| crystal | space group | case | functional | ¹⁷O principal hyperfine coupling constant (smallest in magnitude) [MHz] | intermediate-magnitude principal value of the ¹⁷O hyperfine tensor [MHz] | ¹⁷O principal hyperfine coupling constant (largest in magnitude) [MHz] | core contribution to the ¹⁷O Fermi contact term [MHz] |
|---|---|---|---|---|---|---|---|
| baddeleyite-type hafnium(IV) oxide | - | W_Hf-La_Hf pair, charge -2, spin 3/2, about C1 symmetry, nucleus: O with 1 Hf at 2.02 Å, 1 W at 2.03 Å and 1 La at 2.24 Å, 2.03 Å from the atom with the most spin | HSE06 | 0.68 | -0.91 | 5.27 | 1.73 |
| monoclinic ZrO2 | P21/c | Ir on Zr's site, charge +3, spin 2, about C1 symmetry, nucleus: O with 3 Zr at 2.17 to 2.24 Å, 2.92 Å from the atom with the most spin | HSE06 | 18.7 | 19.2 | -73.1 | 26.3 |